First-principles data

At the RPBE//r²SCAN+rVV10 level, the reaction AlMe3 → C3H8Al* + H* (by C-H scission; AlMe3 = trimethylaluminium) on Mo (110), bare (surface cell area 1.12 nm²) (remark: not checked against measurements) shows an energy change from isolated reactants to adsorbed products, surface annealed of -1.46 eV. According to r²SCAN+rVV10//rev-vdW-DF2, the reaction Rh(MeCp)* + H* → Rh* + MeCpH* on Rh(211) (MeCpH: 1-methylcyclopentadiene) (remark: this method puts whole depositions too far uphill; the slab's lower magnetic state isn't used) has a ΔE_r (each adsorbed species calculated separately) of 0.47 eV. At the HSE06-D3(BJ)//r²SCAN+rVV10 level, the reaction Mo(C6H6)* + H2 → Mo(H2)* + C6H6 (with the co-reactant's H-H bond parted) on amorphous Al₂O₃ surface model with OH at 7.2 nm⁻² and a bound Mo(C₆H₆) species produced from Mo(C₆H₆)₂ with loss of C₆H₆ (surface cell area 1.11 nm²) (remark: not checked against measurements; its electronic state is in doubt; one patch of a glass that a learned potential made; the adsorbed product is no minimum; the precursor's own reaction is doubtful; the slab has a lower form) shows a reaction energy to the adsorbed products, relative to the separated reactants of 0.14 eV and a desorption energy of the gaseous by-product of 0.85 eV. At the r²SCAN+rVV10//rev-vdW-DF2 level, the surface reaction Ir(C₂H₅)F₅* + H* ⟶ IrF₅* + C₂H₆* on the Al/Ir-terminated IrAl(110) slab (remark: this method puts whole depositions too far uphill) shows a ΔE_r (each adsorbed species calculated separately) of -0.83 eV. At the r²SCAN+rVV10 level, the reaction HfCp(NMe2)3 → C11H22HfN3* + H* (by C-H scission; HfCp(NMe2)3 = (cyclopentadienyl)tris(dimethylamido)hafnium) at a full inhibitor layer of 2,2,6,6-tetramethyl-3,5-heptanedione (enol) (bound by Hthd → C11H19O2* + ½ H2; 1.3 per nm²), less one molecule per cell, on bare Cu(111) (1.48 nm² cell) (remark: not checked against measurements; a product has no bond to the surface, and might desorb; the inhibitors move aside, over an unknown barrier) shows a reaction energy to the adsorbed products, relative to the separated reactants of -0.94 eV. At the RPBE//rev-vdW-DF2 level, the reaction SiH2Br* → SiHBr* + H* on Si-terminated tetragonal MoSi2(112) (remark: not checked against measurements) shows a ΔE_r (each adsorbed species calculated separately) of -0.24 eV. At the RPBE//rev-vdW-DF2 level, the fragmentation of surface-bound Mo((CH₃)₃CN)(NH₂) into Mo(NH₂) and (CH₃)₃CN adsorbates on Mo/N-terminated beta-Mo₂N(001) (remark: this method puts whole depositions too far uphill; the program warned about an electronic state) shows a ΔE_r (each adsorbed species calculated separately) of 1.29 eV. According to optB88-vdW//rev-vdW-DF2, AlH(CH₃)₂Cl* dissociation into AlH(CH₃)Cl* and CH₃* on the Al/Ni-terminated NiAl(110) surface (remark: this method puts whole depositions too far uphill) has a ΔE_r (each adsorbed species calculated separately) of -0.30 eV. At the rev-vdW-DF2//r²SCAN+rVV10 level, the reaction Ru(dmbd)(CO)2* + H2 → Ru(dmbd)(CO)2(H2) (which leaves the surface) on amorphous HfO₂ (6.7 OH/nm²) after the reaction Ru(dmbd)(CO)₃ → Ru(dmbd)(CO)₂* + CO (surface cell area 1.19 nm²) (remark: not checked against measurements; one patch of a glass that a learned potential made; the precursor's own reaction is doubtful; the reference surface relaxed to a lower form) shows a reaction energy to the adsorbed products, relative to the separated reactants of -0.11 eV, a ΔE_r for non-interacting reactants going to non-interacting products of 0.68 eV and a desorption energy of the gaseous by-product of 0.79 eV. At the optB88-vdW//rev-vdW-DF2 level, the elementary step C₂H₅* + * → C₂H₄* + H* on Ru(0001) (remark: not checked against measurements) shows a ΔE_r (each adsorbed species calculated separately) of -0.34 eV. At the r²SCAN+rVV10//rev-vdW-DF2 level, the reaction Al(CH3CH(CH2)CH3)2(iPr-amd)* → Al(CH3CH(CH2)CH3)(iPr-amd)* + CH3CH(CH2)CH3* on Al-terminated θ-CuAl2(001) (iPr-amd: N,N'-diisopropylacetamidinate) (remark: this method puts whole depositions too far uphill) shows a ΔE_r (each adsorbed species calculated separately) of -0.52 eV. According to rev-vdW-DF2//r²SCAN+rVV10, the reaction [C4H9S]* + ZrCl4 → Cl* + [C4H9S]ZrCl3* at a full inhibitor layer of butanethiol (bound by BuSH → C4H9S* + ½ H2; 5.6 per nm²), less one molecule per cell, on bare TiN(100) surface (surface cell area 1.78 nm²) (remark: not checked against measurements; in the adsorbed product the ligand only bridges to the surface; other bonds change too; the reference layer relaxed to a lower form) has a reaction energy to the adsorbed products, relative to the separated reactants of -0.73 eV. At the ωB97M-V//r²SCAN+rVV10 level, the reaction W(CO)6 → W(CO)5* + CO on amorphous Si3N4 with 4.3 NH2 and 4.3 NH per nm² (1.16 nm² cell) (remark: not checked against measurements; its edge-sharing tetrahedra may be unusually reactive; one patch of a glass that a learned potential made; the slab has a lower form) shows a reaction energy to the adsorbed products, relative to the separated reactants of -0.46 eV, a ΔE_r for non-interacting reactants going to non-interacting products of -0.13 eV and a desorption energy of the gaseous by-product of 0.33 eV. At the rev-vdW-DF2 level, the reaction Ir(cyclo[C(CH2)CHCHCHCH])* → Ir* + cyclo[C(CH2)CHCHCHCH]* on Ir(111) (remark: this method puts whole depositions too far uphill) shows a ΔE_r (each adsorbed species calculated separately) of 0.07 eV. According to r²SCAN+rVV10//rev-vdW-DF2, the elementary step SiClOCH(CH₂N(CH₃)₂)(CH₃)* → SiCl* + dmap* over Si-terminated NiSi₂(111) (dmap: 1-dimethylamino-2-propoxide) (remark: not checked against measurements) has a ΔE_r (each adsorbed species calculated separately) of -0.21 eV. At the r²SCAN+rVV10//rev-vdW-DF2 level, the reaction H₂* + F* → HF* + H* on Si/Ti-terminated Ti₅Si₃(0001) (remark: not checked against measurements; run without spin, with rev-vdW-DF2's change with spin added; the program warned about an electronic state) shows a ΔE_r (each adsorbed species calculated separately) of 1.11 eV. According to RPBE//rev-vdW-DF2, the reaction AlH2(Me-amd)* → AlH(Me-amd)* + H* on Al-terminated RuAl(100) (Me-amd: N,N'-dimethylacetamidinate) (remark: this method puts whole depositions too far uphill) has a ΔE_r (each adsorbed species calculated separately) of 0.65 eV. At the rev-vdW-DF2 level, SiH₂CH₃(a) → CH₃(a) + SiH₂(a) on the tungsten (110) surface (remark: not checked against measurements) shows a ΔE_r (each adsorbed species calculated separately) of 0.00 eV. At the HSE06-D3(BJ)//r²SCAN+rVV10 level, the reaction Sb (second layer) + Si (top layer) → Sb (top layer) + Si (second layer) (direct exchange between the top two layers; the two bonded atoms swap places directly, with no adatom or vacancy to help) on bare Si(001)-(2×1) surface, biaxial strain −1.5% (2.29 nm² supercell) (remark: not checked against measurements; its electronic state is in doubt) shows a reaction energy of -1.20 eV. According to rev-vdW-DF2 on r²SCAN+rVV10 geometries, the reaction S-S + HF → S-F + H-S of one molecule with one S-S bond in a-GeS₂ (at one 2.05 Å bond picked as typical, with the attacked S bonded to 1 S and 1 Ge, and the leaving S to 2 S at an angle of 107° to the bond) (remark: the same calculation in r2SCAN+rVV10 missed its lab check on reaction energies; a learned potential made the glass) has a net reaction energy E_rxn (reference: molecule in vacuum and empty glass matrix, negative values favorable) of 1.23 eV. At the RPBE//rev-vdW-DF2 level, the reaction Hf(NH3)Cl2* → Hf(NH2)Cl2* + H* on Hf/N-terminated HfN(100) (remark: this method puts whole depositions too far uphill; the program warned about an electronic state) shows a ΔE_r (each adsorbed species calculated separately) of -0.79 eV. At the HSE06-D3(BJ)//r²SCAN+rVV10 level, the reaction H* + H* → H2(g) (recombinative desorption; both atoms leave one Ge atom) with both atoms from the first of two neighbouring top atoms that aren't dimerised (GeH-H and GeH-H) on H-terminated Ge(001)-(2×1) under −1.5% biaxial strain (2.48 nm² supercell) (remark: not checked against measurements) shows a ΔE_rxn (separated products) of 0.92 eV and a reaction energy, final state = products on the surface before desorption of 1.01 eV. At the rev-vdW-DF2 level, the elementary step ScCl* + H* ⟶ Sc* + HCl* on Al/Sc-terminated Al₃Sc(111) (remark: this method puts whole depositions too far uphill) shows a ΔE_r (each adsorbed species calculated separately) of 2.80 eV. At the r²SCAN+rVV10 level, the reaction O-H* + Hf(NMe2)4 → O-Hf(NMe2)3* + HNMe2 (Hf(NMe2)4 = tetrakis(dimethylamido)hafnium) at a full inhibitor layer of bis(dimethylamino)dimethylsilane (bound by SiMe2(NMe2)2 + H* → SiC4H12N* + C2H7N; 2.1 per nm²), less one molecule per cell, on OH-terminated amorphous SiO₂ (4.1 OH nm⁻²) (surface cell area 1.45 nm²) (remark: not checked against measurements; one patch of a glass that a learned potential made; the reference layer relaxed to a lower form; the slab has a lower form) shows a reaction energy to the adsorbed products, relative to the separated reactants of -1.92 eV and a ΔE_r for non-interacting reactants going to non-interacting products of -1.25 eV. According to r²SCAN+rVV10//rev-vdW-DF2, the RuCl₂* ⟶ RuCl* + Cl* dissociation on the mixed Ru/Si-terminated (110) facet of RuSi (CsCl type) (remark: this method puts whole depositions too far uphill) has a ΔE_r (each adsorbed species calculated separately) of 0.65 eV. According to rev-vdW-DF2, the reaction W((CH3)3CN)2(N(CH3)2)* → W((CH3)3CN)2* + N(CH3)2* on Si-terminated tetragonal WSi2(112) (remark: this method puts whole depositions too far uphill) has a ΔE_r (each adsorbed species calculated separately) of -0.60 eV. At the r²SCAN+rVV10//rev-vdW-DF2 level, the reaction AlH2* → AlH* + H* on Al/Co-terminated CoAl(110) (remark: this method puts whole depositions too far uphill; the slab's lower magnetic state isn't used) shows a ΔE_r (each adsorbed species calculated separately) of -0.08 eV. According to RPBE//rev-vdW-DF2, the reaction CH3C(CH2)(CH3)N* → CH3C(CH3)N* + CH2* on Si-terminated Mo3Si(110) (remark: not checked against measurements) has a ΔE_r (each adsorbed species calculated separately) of 0.31 eV. According to r²SCAN+rVV10, the reaction [C2H5O]* + MoO2Cl2 → Cl* + [C2H5O]MoO2Cl at a full inhibitor layer of ethanol (bound by EtOH → C2H5O* + H*; 5.1 per nm²) on bare C54-TiSi2(001) (1.57 nm² cell) (remark: not checked against measurements; other bonds change too; the slab has a lower form) has a reaction energy to the adsorbed products, relative to the separated reactants of -0.96 eV and a ΔE_r for non-interacting reactants going to non-interacting products of -0.02 eV. According to optB88-vdW//r²SCAN+rVV10, the reaction O-H* + Mo(C6H6)2 → O-Mo(C6H6)(C6H6·H)* on OH-terminated amorphous Ta₂O₅ (4.7 OH nm⁻²) (surface cell area 1.27 nm²) (remark: not checked against measurements; a structure isn't fully relaxed; one patch of a glass that a learned potential made; the slab has a lower form) has a reaction energy to the adsorbed products, relative to the separated reactants of -1.36 eV. According to r²SCAN+rVV10, the reaction MoO2Br2 → MoO2Br2* (in which the surface's N-H bond parts) on AlN(0001) slab in which three of every four top aluminum atoms carry NH₂ and the fourth carries NH₃ (surface cell area 1.00 nm²) (remark: not checked against measurements; the polar slab has an unscreened field) has an energy change from isolated reactants to adsorbed products, surface annealed of -0.76 eV. According to RPBE//rev-vdW-DF2, CH₂CH* dissociation to C₂H₂* and H* on NiSi(010) with mixed Ni/Si termination (indexed with b < a < c) (remark: not checked against measurements) has a ΔE_r (each adsorbed species calculated separately) of -0.04 eV.